A Zn atom (with a share of the trapped electrons; neighbours O at 1.97, 1.98 and 2.09 Å; nearest metal In at 2.58 Å; 1.84 Å from the defect) at an O vacancy (charge 0; the missing O was bonded to 2 In and 2 Zn; nearest metals In at 1.7 Å, Zn at 1.8 Å, In at 2.4 Å, Ga at 3.0 Å and Zn at 3.5 Å) in InGaZnO4 with an amorphous structure was studied in LAK on r²SCAN geometries (remark: such values missed their lab check; a learned potential made the glass; includes a lasting rearrangement of the glass), where its QCC C_Q for Zn-67 equals 13.5 MHz and its quadrupolar asymmetry parameter η_Q equals 0.82.